Relaxed structures from a DFT study of the reaction Ge-O-H* + ZrCl4 → Ge-O-ZrCl3* + HCl (next cycle's ligand exchange; following O-H* + GeCl4 → O-GeCl3* + HCl and then O-GeCl3* + H2O → O-GeCl2(OH)* + HCl and then O-GeCl2(OH)* + H2O → O-GeCl(OH)2* + HCl and then O-GeCl(OH)2* + H2O → O-Ge(OH)3* + HCl; the grafted Ge is bonded to one O of the surface) on α-cristobalite SiO2(101) with 4.9 single silanols per nm²

They can include metastable forms, forms that only their symmetry keeps from distorting, and reference structures, such as a clean host or a free molecule. Many lattices were held, and may come from another functional. Learned potentials proposed many of the starting structures, and made any amorphous part.

A slab (4 Cl, 1 Ge, 18 H, 67 O, 32 Si and 1 Zr atoms), relaxed in r2SCAN+rVV10 with the first 40 atoms held:
123
Lattice="12.8567 0 0 -2.0524 12.6918 0 0 0 27.5" pbc="T T F"
H 7.08 2.814 6
H 3.353 5.987 6
H -0.375 9.16 6
H 8.755 12.333 6
H 1.73 0.184 6.474
H 10.859 3.357 6.474
H 7.132 6.53 6.474
H 3.405 9.703 6.474
O 5.86 1.102 7.332
O 2.133 4.275 7.332
O 11.262 7.448 7.332
O 7.535 10.621 7.332
Si 6.589 2.542 7.355
Si 2.862 5.715 7.355
Si -0.866 8.888 7.355
Si 8.264 12.061 7.355
Si 2.254 0.294 7.843
O 9.266 0.518 7.774
Si 11.383 3.467 7.843
O 5.539 3.691 7.774
Si 7.656 6.64 7.843
O 1.812 6.864 7.774
Si 3.929 9.813 7.843
O 10.942 10.037 7.774
O 0 2.816 7.898
O 9.129 5.989 7.898
O 5.402 9.162 7.898
O 1.675 12.335 7.898
Si 5.232 0.017 8.345
O 2.383 1.84 8.29
Si 1.505 3.19 8.345
O 11.512 5.013 8.29
Si 10.634 6.363 8.345
O 7.785 8.186 8.29
Si 6.907 9.536 8.345
O 4.058 11.358 8.29
O 7.806 2.577 8.414
O 4.078 5.75 8.414
O 0.351 8.923 8.414
O 9.48 12.096 8.414
Si 9.108 1.721 8.848
Si 10.773 11.235 8.846
O 10.411 2.674 8.867
Si 5.38 4.895 8.854
O 6.683 5.849 8.865
Si 1.65 8.066 8.856
O 2.954 9.022 8.867
O -0.775 12.188 8.871
O 5.234 0.634 9.839
O 1.544 3.797 9.843
O 10.677 7.004 9.823
O 6.931 10.192 9.82
O 8.916 1.144 10.342
O 10.512 10.63 10.319
O 5.202 4.334 10.358
O 1.458 7.504 10.361
O 9.33 5.244 11.22
O 5.55 8.438 11.184
Si 4.615 0.362 11.303
O 0.161 2.105 11.302
Si 0.927 3.531 11.308
Si 10.045 6.696 11.271
Si 6.302 9.869 11.266
O 1.776 11.638 11.289
O 8.977 7.849 11.635
O 3.608 1.56 11.7
O -0.103 4.722 11.664
O 5.239 11.02 11.675
Si 11.064 10.756 11.83
Si 9.465 1.3 11.858
Si 5.74 4.518 11.878
Si 1.971 7.673 11.891
O -0.32 10.1 11.916
O 10.936 0.661 12.016
O 7.216 3.899 12.052
O 3.454 7.066 12.065
O 9.577 2.846 12.305
O 5.838 6.072 12.309
Si 4.993 7.447 12.349
O 2.069 9.228 12.333
Si 1.165 10.565 12.34
O -1.62 12.307 12.256
O 5.817 0.369 12.386
Si 12.474 1.007 12.363
O 2.099 3.557 12.427
Si 8.758 4.238 12.365
O 11.219 6.746 12.383
O 7.476 9.889 12.374
Si 5.094 12.226 12.738
O 8.446 0.468 12.795
Si 3.445 2.739 12.803
O 4.72 3.714 12.835
Si -0.332 5.879 12.777
O 0.956 6.855 12.848
Si 8.766 8.994 12.765
O 10.061 9.968 12.823
O 8.933 4.96 13.814
O 5.143 8.217 13.777
O 1.178 11.263 13.788
O -0.139 1.621 13.851
H 9.793 4.849 14.243
O -0.702 5.214 14.215
H 6.002 8.175 14.22
O 8.405 8.312 14.193
O 4.872 11.547 14.233
O 3.308 2.112 14.306
H 4.777 10.578 14.26
H 8.729 7.418 14.355
H 0.215 0.986 14.493
H -0.199 4.445 14.501
H 2.426 1.828 14.584
H 4.394 0.933 15.281
Cl 6.864 1.852 15.268
Ge 1.031 11.741 15.436
O 1.652 0.098 15.527
O 4.52 0.068 15.737
H 1.299 0.065 16.427
Zr 4.666 12.434 16.41
Cl 3.868 10.104 16.617
O 0.787 10.508 16.619
Cl 6.968 11.993 16.656
H 1.644 10.117 16.869
Cl 6.176 0.442 18.582

A slab (4 Cl, 1 Ge, 18 H, 67 O, 32 Si and 1 Zr atoms), relaxed in r2SCAN+rVV10 with the first 40 atoms held:
123
Lattice="12.8567 0 0 -2.0524 12.6918 0 0 0 27.5" pbc="T T F"
H 7.08 2.814 6
H 3.353 5.987 6
H -0.375 9.16 6
H 8.755 12.333 6
H 1.73 0.184 6.474
H 10.859 3.357 6.474
H 7.132 6.53 6.474
H 3.405 9.703 6.474
O 5.86 1.102 7.332
O 2.133 4.275 7.332
O 11.262 7.448 7.332
O 7.535 10.621 7.332
Si 6.589 2.542 7.355
Si 2.862 5.715 7.355
Si -0.866 8.888 7.355
Si 8.264 12.061 7.355
Si 2.254 0.294 7.843
O 9.266 0.518 7.774
Si 11.383 3.467 7.843
O 5.539 3.691 7.774
Si 7.656 6.64 7.843
O 1.812 6.864 7.774
Si 3.929 9.813 7.843
O 10.942 10.037 7.774
O 0 2.816 7.898
O 9.129 5.989 7.898
O 5.402 9.162 7.898
O 1.675 12.335 7.898
Si 5.232 0.017 8.345
O 2.383 1.84 8.29
Si 1.505 3.19 8.345
O 11.512 5.013 8.29
Si 10.634 6.363 8.345
O 7.785 8.186 8.29
Si 6.907 9.536 8.345
O 4.058 11.358 8.29
O 7.806 2.577 8.414
O 4.078 5.75 8.414
O 0.351 8.923 8.414
O 9.48 12.096 8.414
Si 5.383 4.898 8.847
Si 10.772 11.235 8.847
Si 9.107 1.719 8.852
O 10.41 2.674 8.867
O 6.684 5.852 8.865
Si 1.649 8.066 8.856
O 2.955 9.02 8.866
O -0.775 12.186 8.87
O 5.233 0.639 9.84
O 10.671 7.005 9.823
O 6.948 10.191 9.817
O 1.541 3.772 9.855
O 8.913 1.14 10.346
O 5.213 4.338 10.349
O 10.5 10.632 10.318
O 1.455 7.503 10.359
O 9.325 5.243 11.219
O 5.539 8.446 11.163
O 1.761 11.619 11.227
Si 4.597 0.344 11.295
O 0.117 2.092 11.308
Si 0.91 3.503 11.317
Si 10.041 6.695 11.271
Si 6.304 9.87 11.254
O 8.969 7.843 11.642
O 5.243 11.028 11.639
O 3.592 1.539 11.717
O -0.103 4.712 11.662
Si 11.051 10.754 11.831
Si 9.436 1.293 11.873
Si 5.738 4.538 11.868
Si 1.96 7.675 11.891
O -0.334 10.097 11.903
O 10.9 0.645 12.053
O 7.207 3.915 12.079
O 3.447 7.076 12.066
O 9.56 2.843 12.307
O 5.836 6.092 12.301
Si 4.986 7.463 12.335
O 2.052 9.23 12.333
Si 1.153 10.573 12.312
O -1.643 12.303 12.265
O 5.781 0.33 12.399
Si 12.442 0.997 12.384
Si 8.757 4.242 12.37
O 11.216 6.739 12.381
O 7.461 9.882 12.378
O 2.07 3.507 12.452
Si 5.069 12.197 12.735
O 8.382 0.494 12.805
Si 3.445 2.733 12.805
O 4.695 3.745 12.802
Si -0.336 5.869 12.773
O 0.951 6.845 12.845
Si 8.755 8.992 12.769
O 10.05 9.962 12.824
O 1.169 11.335 13.72
O 8.954 4.956 13.821
O 5.147 8.246 13.758
O -0.171 1.619 13.867
H 9.84 4.89 14.204
O -0.712 5.199 14.208
H 5.998 8.173 14.213
O 8.388 8.313 14.198
H 4.865 10.496 14.2
O 4.856 11.471 14.206
O 3.474 2.184 14.34
H 8.728 7.428 14.372
H 0.264 1.026 14.496
H -0.234 4.407 14.475
H 2.804 1.574 14.706
H 5.086 2.054 14.946
Cl 6.386 2.073 15.248
Ge 1.161 11.652 15.422
O 1.911 0.186 15.529
O 2.646 12.386 15.872
Cl 8.918 0.084 16.218
O 0.724 10.275 16.396
H 1.689 0.357 16.453
Zr 4.531 12.238 16.462
H 1.514 9.886 16.798
Cl 4.456 9.88 16.842
Cl 6.271 0.338 18.654

A slab (4 Cl, 1 Ge, 18 H, 67 O, 32 Si and 1 Zr atoms), relaxed in r2SCAN+rVV10 with the first 40 atoms held:
123
Lattice="12.8567 0 0 -2.0524 12.6918 0 0 0 27.5" pbc="T T F"
H 7.08 2.814 6
H 3.353 5.987 6
H -0.375 9.16 6
H 8.755 12.333 6
H 1.73 0.184 6.474
H 10.859 3.357 6.474
H 7.132 6.53 6.474
H 3.405 9.703 6.474
O 5.86 1.102 7.332
O 2.133 4.275 7.332
O 11.262 7.448 7.332
O 7.535 10.621 7.332
Si 6.589 2.542 7.355
Si 2.862 5.715 7.355
Si -0.866 8.888 7.355
Si 8.264 12.061 7.355
Si 2.254 0.294 7.843
O 9.266 0.518 7.774
Si 11.383 3.467 7.843
O 5.539 3.691 7.774
Si 7.656 6.64 7.843
O 1.812 6.864 7.774
Si 3.929 9.813 7.843
O 10.942 10.037 7.774
O 0 2.816 7.898
O 9.129 5.989 7.898
O 5.402 9.162 7.898
O 1.675 12.335 7.898
Si 5.232 0.017 8.345
O 2.383 1.84 8.29
Si 1.505 3.19 8.345
O 11.512 5.013 8.29
Si 10.634 6.363 8.345
O 7.785 8.186 8.29
Si 6.907 9.536 8.345
O 4.058 11.358 8.29
O 7.806 2.577 8.414
O 4.078 5.75 8.414
O 0.351 8.923 8.414
O 9.48 12.096 8.414
Si 9.101 1.717 8.849
Si 5.383 4.896 8.843
Si 10.777 11.242 8.842
O 10.412 2.664 8.868
O 6.682 5.853 8.864
Si 1.652 8.063 8.857
O 2.951 9.025 8.866
O -0.772 12.193 8.87
O 1.556 3.786 9.848
O 10.643 7.011 9.825
O 6.945 10.21 9.809
O 5.24 0.603 9.851
O 8.863 1.137 10.339
O 5.223 4.306 10.334
O 1.488 7.459 10.349
O 10.537 10.681 10.33
O 5.561 8.49 11.191
Si 0.98 3.538 11.332
O 9.432 5.21 11.274
Si 10.086 6.688 11.307
Si 6.348 9.899 11.271
Si 4.706 0.415 11.359
O 0.236 2.094 11.367
O 1.874 11.704 11.518
O 3.714 1.638 11.713
O -0.067 4.703 11.696
O 8.98 7.783 11.746
O 5.312 11.064 11.697
O 10.954 0.591 11.842
Si 9.481 1.262 11.828
Si 5.838 4.532 11.816
O -0.232 10.153 11.835
Si -1.716 10.772 11.824
Si 2.043 7.632 11.866
O 7.287 3.847 11.967
O 3.531 7.022 12.026
O 5.976 6.096 12.179
Si 12.441 0.967 12.316
O 9.665 2.799 12.283
Si 5.068 7.425 12.312
O 2.147 9.195 12.256
O 7.55 9.889 12.345
O -1.591 12.317 12.332
O 5.948 0.49 12.393
O 2.166 3.588 12.435
Si 8.817 4.182 12.37
O 11.31 6.764 12.357
Si 1.233 10.515 12.409
Si 3.543 2.83 12.798
O 4.805 3.821 12.827
Si -0.27 5.883 12.801
Si 8.839 9.012 12.792
O 10.17 9.923 12.778
Si 5.147 12.239 12.793
O 8.527 0.462 12.856
O 1.048 6.821 12.852
O 5.246 8.098 13.785
O 12.414 1.596 13.86
H 12.089 2.511 13.906
O 8.862 4.803 13.857
O 1.143 10.885 13.969
O -0.68 5.227 14.222
H 6.087 7.928 14.23
O 3.392 2.242 14.307
H 9.71 4.945 14.294
O 8.558 8.428 14.278
O 4.782 11.609 14.255
H 5.016 10.686 14.41
H 4.146 1.756 14.703
H -0.046 4.808 14.828
H 2.292 1.28 14.852
H 8.891 8.951 15.016
O 1.83 0.459 15.217
H 3.298 12.336 15.156
Cl 9.975 11.482 15.438
Ge 1.03 11.878 15.382
O 4.565 0.127 15.488
Zr -0.151 0.991 16.138
Cl 0.859 3.235 16.127
Cl 10.523 1.842 16.448
O 0.638 10.846 16.71
H 0.104 11.31 17.376
Cl 0.626 0.338 18.281

A slab (4 Cl, 1 Ge, 18 H, 67 O, 32 Si and 1 Zr atoms), relaxed in r2SCAN+rVV10 with the first 40 atoms held:
123
Lattice="12.8567 0 0 -2.0524 12.6918 0 0 0 27.5" pbc="T T F"
H 7.08 2.814 6
H 3.353 5.987 6
H -0.375 9.16 6
H 8.755 12.333 6
H 1.73 0.184 6.474
H 10.859 3.357 6.474
H 7.132 6.53 6.474
H 3.405 9.703 6.474
O 5.86 1.102 7.332
O 2.133 4.275 7.332
O 11.262 7.448 7.332
O 7.535 10.621 7.332
Si 6.589 2.542 7.355
Si 2.862 5.715 7.355
Si -0.866 8.888 7.355
Si 8.264 12.061 7.355
Si 2.254 0.294 7.843
O 9.266 0.518 7.774
Si 11.383 3.467 7.843
O 5.539 3.691 7.774
Si 7.656 6.64 7.843
O 1.812 6.864 7.774
Si 3.929 9.813 7.843
O 10.942 10.037 7.774
O 0 2.816 7.898
O 9.129 5.989 7.898
O 5.402 9.162 7.898
O 1.675 12.335 7.898
Si 5.232 0.017 8.345
O 2.383 1.84 8.29
Si 1.505 3.19 8.345
O 11.512 5.013 8.29
Si 10.634 6.363 8.345
O 7.785 8.186 8.29
Si 6.907 9.536 8.345
O 4.058 11.358 8.29
O 7.806 2.577 8.414
O 4.078 5.75 8.414
O 0.351 8.923 8.414
O 9.48 12.096 8.414
Si 5.379 4.894 8.847
Si 10.775 11.241 8.849
Si 9.1 1.719 8.85
O 10.412 2.666 8.869
O 6.683 5.847 8.866
Si 1.653 8.065 8.859
O 2.954 9.022 8.866
O -0.772 12.19 8.87
O 5.239 0.638 9.84
O 1.575 3.811 9.829
O 10.672 6.967 9.842
O 6.95 10.186 9.819
O 8.855 1.148 10.339
O 5.184 4.31 10.338
O 10.524 10.698 10.348
O 1.478 7.499 10.366
O 0.181 2.084 11.238
O 5.572 8.44 11.196
Si 4.667 0.343 11.322
Si 0.938 3.524 11.273
O 9.296 5.242 11.281
Si 10.061 6.668 11.305
Si 6.32 9.876 11.268
O 1.857 11.604 11.292
O -0.118 4.691 11.608
O 3.621 1.51 11.739
O 9.021 7.846 11.67
O 5.274 11.037 11.657
Si 5.741 4.492 11.847
O 10.899 0.636 11.904
Si 9.411 1.271 11.851
Si 1.991 7.651 11.899
O -0.303 10.187 11.933
Si 11.072 10.809 11.863
O 7.201 3.827 12.005
O 3.485 7.071 12.083
Si 12.402 1.033 12.288
O 9.576 2.813 12.317
O 5.874 6.047 12.257
Si 5.035 7.426 12.347
O 5.862 0.38 12.402
O 2.097 3.538 12.4
Si 8.73 4.193 12.382
O 11.244 6.677 12.409
O 2.041 9.197 12.366
O 7.5 9.885 12.373
Si 1.204 10.576 12.361
O -1.661 12.36 12.363
O 8.438 0.459 12.839
Si 3.445 2.723 12.786
O 4.7 3.728 12.818
Si -0.295 5.815 12.774
O 0.996 6.785 12.838
Si 8.793 9.006 12.777
O 10.093 9.968 12.828
Si 5.093 12.172 12.805
O 12.485 1.811 13.765
H 12.23 2.754 13.753
O 8.876 4.875 13.848
O 5.241 8.13 13.802
O 1.262 11.306 13.8
O -0.577 5.024 14.158
H 6.133 8.074 14.177
O 8.419 8.35 14.216
O 4.826 11.496 14.249
O 3.258 2.076 14.278
H 5.025 10.557 14.34
H 9.35 4.383 14.53
H 8.879 7.544 14.479
H 2.193 0.949 14.784
H 0.104 4.847 14.824
H 2.959 2.699 14.969
O 1.573 0.298 15.226
Ge 0.36 11.386 15.298
Cl 9.358 11.942 15.272
H 11.117 10.503 15.361
O -0.837 10.154 15.48
Zr 12.565 1.23 16.042
Cl 10.607 2.596 16.159
Cl 1.166 3.267 16.151
H 2.41 11.544 16.245
O 1.522 11.369 16.585
Cl 0.086 0.508 18.225

A slab (4 Cl, 1 Ge, 18 H, 67 O, 32 Si and 1 Zr atoms), relaxed in r2SCAN+rVV10 with the first 40 atoms held:
123
Lattice="12.8567 0 0 -2.0524 12.6918 0 0 0 27.5" pbc="T T F"
H 7.08 2.814 6
H 3.353 5.987 6
H -0.375 9.16 6
H 8.755 12.333 6
H 1.73 0.184 6.474
H 10.859 3.357 6.474
H 7.132 6.53 6.474
H 3.405 9.703 6.474
O 5.86 1.102 7.332
O 2.133 4.275 7.332
O 11.262 7.448 7.332
O 7.535 10.621 7.332
Si 6.589 2.542 7.355
Si 2.862 5.715 7.355
Si -0.866 8.888 7.355
Si 8.264 12.061 7.355
Si 2.254 0.294 7.843
O 9.266 0.518 7.774
Si 11.383 3.467 7.843
O 5.539 3.691 7.774
Si 7.656 6.64 7.843
O 1.812 6.864 7.774
Si 3.929 9.813 7.843
O 10.942 10.037 7.774
O 0 2.816 7.898
O 9.129 5.989 7.898
O 5.402 9.162 7.898
O 1.675 12.335 7.898
Si 5.232 0.017 8.345
O 2.383 1.84 8.29
Si 1.505 3.19 8.345
O 11.512 5.013 8.29
Si 10.634 6.363 8.345
O 7.785 8.186 8.29
Si 6.907 9.536 8.345
O 4.058 11.358 8.29
O 7.806 2.577 8.414
O 4.078 5.75 8.414
O 0.351 8.923 8.414
O 9.48 12.096 8.414
Si 9.102 1.719 8.845
Si 5.383 4.895 8.843
Si 10.776 11.24 8.838
O 10.413 2.666 8.869
O 6.682 5.853 8.865
Si 1.651 8.063 8.86
O 2.951 9.024 8.867
O -0.774 12.193 8.871
O 5.249 0.622 9.845
O 10.643 7.017 9.82
O 6.946 10.194 9.819
O 1.542 3.78 9.854
O 8.866 1.134 10.332
O 5.232 4.288 10.328
O 10.528 10.659 10.317
O 1.489 7.471 10.356
O 5.605 8.45 11.216
Si 4.722 0.372 11.347
O 9.491 5.18 11.271
Si 10.113 6.672 11.305
Si 6.378 9.866 11.291
O 0.281 2.06 11.387
Si 1.004 3.513 11.351
O 1.926 11.636 11.429
O 5.338 11.02 11.74
O 10.985 0.564 11.791
Si 9.513 1.237 11.808
O 3.703 1.556 11.76
Si 5.868 4.485 11.806
O -0.054 4.656 11.759
O 8.991 7.742 11.763
O -0.205 10.109 11.76
Si -1.689 10.728 11.794
O 7.332 3.821 11.932
Si 2.059 7.617 11.872
O 3.548 7.004 11.998
O 5.984 6.044 12.191
Si 12.47 0.913 12.3
O 9.705 2.769 12.287
O 11.352 6.775 12.331
Si 5.085 7.38 12.32
O 2.154 9.171 12.307
O -1.555 12.269 12.306
O 5.962 0.443 12.385
O 2.216 3.571 12.425
Si 8.856 4.155 12.358
O 7.589 9.861 12.357
Si 1.244 10.501 12.361
O 8.564 0.435 12.837
Si 3.569 2.783 12.809
O 4.864 3.731 12.815
Si -0.256 5.877 12.819
Si 8.876 8.98 12.803
O 10.211 9.885 12.766
Si 5.175 12.224 12.801
O 1.079 6.789 12.856
O 8.884 4.776 13.846
O 5.24 8.02 13.807
O 12.408 1.457 13.868
O 1.076 11.003 13.873
H 11.863 2.254 13.973
O 3.404 2.248 14.342
H 9.729 4.984 14.263
O -0.714 5.309 14.261
H 6.05 7.806 14.285
O 8.63 8.417 14.302
O 4.8 11.667 14.29
H 5.271 10.899 14.63
H 4.163 1.782 14.745
H -0.135 4.776 14.831
H 2.312 1.298 14.952
H 9.04 8.918 15.017
H 3.323 12.309 15.168
O 1.868 0.474 15.328
Ge 1.05 11.86 15.381
O 4.59 0.075 15.534
Cl 10.438 11.165 15.625
Zr 12.714 0.85 16.194
Cl 10.396 1.357 16.204
Cl 0.648 3.167 16.176
O 0.743 10.804 16.713
H -0.198 10.575 16.758
Cl 0.359 0.467 18.44

A slab (1 Ge, 18 H, 67 O and 32 Si atoms), relaxed in r2SCAN+rVV10 with the first 40 atoms held:
118
Lattice="12.8567 0 0 -2.0524 12.6918 0 0 0 27.5" pbc="T T F"
H 7.08 2.814 6
H 3.353 5.987 6
H -0.375 9.16 6
H 8.755 12.333 6
H 1.73 0.184 6.474
H 10.859 3.357 6.474
H 7.132 6.53 6.474
H 3.405 9.703 6.474
O 5.86 1.102 7.332
O 2.133 4.275 7.332
O 11.262 7.448 7.332
O 7.535 10.621 7.332
Si 6.589 2.542 7.355
Si 2.862 5.715 7.355
Si -0.866 8.888 7.355
Si 8.264 12.061 7.355
Si 2.254 0.294 7.843
O 9.266 0.518 7.774
Si 11.383 3.467 7.843
O 5.539 3.691 7.774
Si 7.656 6.64 7.843
O 1.812 6.864 7.774
Si 3.929 9.813 7.843
O 10.942 10.037 7.774
O 0 2.816 7.898
O 9.129 5.989 7.898
O 5.402 9.162 7.898
O 1.675 12.335 7.898
Si 5.232 0.017 8.345
O 2.383 1.84 8.29
Si 1.505 3.19 8.345
O 11.512 5.013 8.29
Si 10.634 6.363 8.345
O 7.785 8.186 8.29
Si 6.907 9.536 8.345
O 4.058 11.358 8.29
O 7.806 2.577 8.414
O 4.078 5.75 8.414
O 0.351 8.923 8.414
O 9.48 12.096 8.414
Si 10.773 11.233 8.842
Si 9.109 1.72 8.854
O 10.409 2.678 8.865
Si 5.38 4.894 8.856
O 6.682 5.849 8.866
Si 1.651 8.067 8.854
O 2.955 9.02 8.866
O -0.778 12.189 8.87
O 5.239 0.646 9.836
O 1.513 3.822 9.828
O 10.679 7.022 9.816
O 6.941 10.188 9.819
O 10.523 10.587 10.301
O 8.943 1.15 10.355
O 5.202 4.337 10.365
O 1.46 7.507 10.36
O 9.251 5.355 11.231
O 5.5 8.535 11.245
Si 4.609 0.424 11.309
Si 0.885 3.636 11.297
Si 10.014 6.78 11.258
Si 6.281 9.956 11.267
O 1.723 11.724 11.287
O 0.068 2.244 11.373
O -0.11 4.866 11.619
O 8.987 7.981 11.59
O 5.27 11.164 11.603
O 3.619 1.657 11.663
Si 11.059 10.821 11.803
Si 9.433 1.367 11.887
Si 5.711 4.56 11.891
Si 1.957 7.738 11.886
O -0.337 10.165 11.989
O 10.897 0.731 12.136
O 7.187 3.953 12.116
O 3.425 7.112 12.113
O -1.641 12.398 12.082
O 9.569 2.937 12.25
O 5.813 6.127 12.271
O 2.075 9.303 12.267
O 5.781 0.407 12.417
Si 12.458 1.071 12.381
O 2.082 3.676 12.382
Si 8.735 4.313 12.368
O 11.167 6.826 12.394
Si 4.966 7.498 12.375
O 7.452 9.969 12.386
Si 1.168 10.639 12.352
Si 8.758 9.094 12.745
O 8.365 0.622 12.837
Si 3.397 2.812 12.778
Si -0.36 5.986 12.762
O 10.039 10.097 12.844
Si 5.076 12.272 12.78
O 4.685 3.776 12.866
O 0.914 6.975 12.864
O 8.958 5.005 13.83
O 5.131 8.191 13.843
O 1.275 11.301 13.816
O -0.017 1.541 13.897
O 3.094 2.171 14.249
H 9.857 4.943 14.184
O -0.73 5.293 14.19
H 6.032 8.234 14.193
O 8.435 8.373 14.166
H 4.735 10.618 14.232
O 4.963 11.554 14.224
H 8.755 7.471 14.29
H 2.141 2.078 14.4
H 0.123 0.771 14.487
H -0.138 4.623 14.543
H 11.034 11.03 14.902
O -1.288 11.816 15.079
Ge 0.426 11.459 15.346
H 3.505 0.778 15.579
O 3.188 0.098 16.199
O 0.444 9.956 16.233
H 1.338 9.629 16.385

A slab (3 Cl, 1 Ge, 17 H, 67 O, 32 Si and 1 Zr atoms), relaxed in r2SCAN+rVV10 with the first 40 atoms held:
121
Lattice="12.8567 0 0 -2.0524 12.6918 0 0 0 27.5" pbc="T T F"
H 7.08 2.814 6
H 3.353 5.987 6
H -0.375 9.16 6
H 8.755 12.333 6
H 1.73 0.184 6.474
H 10.859 3.357 6.474
H 7.132 6.53 6.474
H 3.405 9.703 6.474
O 5.86 1.102 7.332
O 2.133 4.275 7.332
O 11.262 7.448 7.332
O 7.535 10.621 7.332
Si 6.589 2.542 7.355
Si 2.862 5.715 7.355
Si -0.866 8.888 7.355
Si 8.264 12.061 7.355
Si 2.254 0.294 7.843
O 9.266 0.518 7.774
Si 11.383 3.467 7.843
O 5.539 3.691 7.774
Si 7.656 6.64 7.843
O 1.812 6.864 7.774
Si 3.929 9.813 7.843
O 10.942 10.037 7.774
O 0 2.816 7.898
O 9.129 5.989 7.898
O 5.402 9.162 7.898
O 1.675 12.335 7.898
Si 5.232 0.017 8.345
O 2.383 1.84 8.29
Si 1.505 3.19 8.345
O 11.512 5.013 8.29
Si 10.634 6.363 8.345
O 7.785 8.186 8.29
Si 6.907 9.536 8.345
O 4.058 11.358 8.29
O 7.806 2.577 8.414
O 4.078 5.75 8.414
O 0.351 8.923 8.414
O 9.48 12.096 8.414
Si 5.381 4.898 8.85
Si 10.777 11.238 8.849
Si 9.101 1.717 8.853
O 10.41 2.666 8.869
O 6.684 5.849 8.865
Si 1.646 8.066 8.853
O 2.955 9.015 8.868
O -0.773 12.191 8.867
O 5.24 0.627 9.845
O 1.557 3.789 9.846
O 10.665 6.998 9.826
O 6.987 10.179 9.821
O 8.848 1.145 10.344
O 10.56 10.646 10.332
O 5.201 4.356 10.359
O 1.412 7.504 10.35
O 5.561 8.421 11.127
O 9.346 5.23 11.241
Si 4.616 0.336 11.303
O 0.108 2.104 11.252
Si 0.912 3.506 11.297
Si 10.05 6.691 11.283
Si 6.345 9.834 11.251
O 1.764 11.621 11.263
O -0.095 4.716 11.647
O 5.282 10.999 11.616
O 3.64 1.547 11.726
O 8.982 7.84 11.66
O 10.88 0.631 11.939
Si 9.41 1.276 11.857
Si 5.723 4.553 11.881
Si 1.937 7.663 11.873
Si 11.058 10.811 11.861
O 3.422 7.035 11.989
O -0.329 10.163 12.037
O 7.194 3.932 12.073
Si 12.393 1.041 12.34
O 9.521 2.817 12.321
O 5.803 6.103 12.337
Si 4.946 7.47 12.284
O 2.054 9.215 12.32
O -1.652 12.366 12.278
O 5.809 0.278 12.399
O 2.064 3.487 12.439
Si 8.746 4.235 12.381
O 11.236 6.74 12.38
O 7.462 9.818 12.408
Si 1.19 10.581 12.371
Si 5.093 12.149 12.724
O 8.414 0.433 12.831
Si 3.443 2.736 12.81
O 4.69 3.753 12.823
Si -0.331 5.853 12.776
Si 8.802 8.984 12.805
O 10.031 10.031 12.819
O 0.952 6.84 12.857
O 5.098 8.368 13.639
O 12.484 1.725 13.805
O 8.908 4.942 13.836
O 1.37 11.301 13.814
H 4.99 10.312 13.996
H 9.8 4.969 14.211
O -0.694 5.156 14.199
O 4.857 11.278 14.152
O 3.296 2.155 14.329
H 8.41 7.408 14.335
O 8.683 8.33 14.272
H -0.348 4.271 14.363
H 4.528 8.205 14.409
H 0.084 1.175 14.472
H 4.143 1.999 14.789
H 2.1 1.098 14.944
O 1.507 0.349 15.194
Ge 0.458 11.622 15.305
Cl 6.187 1.271 15.37
O -0.573 10.299 15.746
Cl 3.25 9.238 15.863
H -0.075 9.486 15.898
Zr 3.662 11.664 16.041
O 1.8 11.968 16.388
Cl 4.835 11.644 18.051
